Computed values

- low-density amorphous InGaZnO4 (5.24 g/cm³), Ga atom (bonded to 4 O at 1.81 to 1.88 Å), defect-free, quenched sample 8: LAK on r²SCAN geometries (remark: such values missed their lab check; a learned potential made the glass) ⁷¹Ga quadrupolar coupling constant C_Q 16.0 MHz